{"formula": "unsupported 4-cation-layer (101) slab cleaved from ferroelectric o-HfO2 (Pca21)", "case": "polar axis c, with 3 H2O taken up on each face and 1 × (H⁺ taken off on the positive face and H⁺ added on the negative face) per 36 Å² cell", "xc": "HSE06 on r2SCAN+rVV10 geometries", "remark": "not checked against measurements; the bare film is only metastable", "H2O adsorption energy per cell relative to the bare film (negative = favorable) [eV]": -8.288}
{"formula": "unsupported 6-cation-layer (100) slab cleaved from ferroelectric o-Hf0.5Zr0.5O2 (Pca21)", "case": "polar axis c, Hf and Zr in alternate planes, with 2 HCl taken up on each face per 26 Å² cell", "xc": "HSE06 on r2SCAN+rVV10 geometries", "remark": "not checked against measurements; the bare film is only metastable", "binding energy per adsorbed HCl relative to the pristine film (negative for favorable binding) [eV]": -1.126}
{"formula": "a free-standing (111) film of 10 cation layers cut from polar orthorhombic (Pca21) ZrO2", "case": "polar axis c, with 1 × (F⁻ added on the positive face and O replaced by F on the negative face) per 46 Å² cell", "xc": "one-shot HSE06 on r2SCAN+rVV10 orbitals and geometries", "remark": "not checked against measurements; the bare film is only metastable", "ΔE per added surface charge pair vs. the bare slab (HF consumed, H2O released, ΔE < 0 is favorable) [eV]": -3.635, "ΔIP vs. bare film (bulk VBM reference, mean of both surfaces) [eV]": -0.15}
{"formula": "free-standing Al2O3(001) (θ parent phase, C2/m, thickness of 6 cation layers)", "case": "indexed on a 11.8 × 2.9 × 5.6 Å cell, 2×1 cell, with 1 × (O replaced by 2 Cl) on each face per 34 Å² cell", "xc": "PBEsol on r2SCAN+rVV10 geometries", "remark": "not checked against measurements", "substitution energy per O replaced with 2 Cl, relative to the clean slab, with HCl as reactant and H2O as by-product (negative if exothermic) [eV]": -1.837}
{"formula": "freestanding (0001)-oriented film of wurtzite AlN (P63mc, 6 cation layers thick)", "case": "2×2 cell, with 4 × (NH2⁻ added on the positive face and H⁺ added on the negative face) per 33 Å² cell", "xc": "r2SCAN on r2SCAN+rVV10 geometries", "remark": "not checked against measurements; unsure, as the film's gap is nearly or fully closed in r2SCAN+rVV10; includes the effect of the field from its faces' net charge; the bare film is only metastable", "reaction energy relative to the bare film per pair of charges added to the surfaces, with uptake of NH3 (negative if favorable) [eV]": -2.994}
{"formula": "freestanding (0001)-oriented film of wurtzite ZnO (P63mc, 6 cation layers thick)", "case": "2×2 cell, with 3 × (Cl⁻ added on the positive face and H⁺ added on the negative face) per 36 Å² cell", "xc": "r2SCAN+rVV10", "remark": "not checked against measurements; unsure, as the film's gap is nearly or fully closed in r2SCAN+rVV10; includes the effect of the field from its faces' net charge; the bare film is only metastable", "reaction energy relative to the bare film per pair of charges added to the surfaces, with uptake of HCl (negative if favorable) [eV]": -2.292}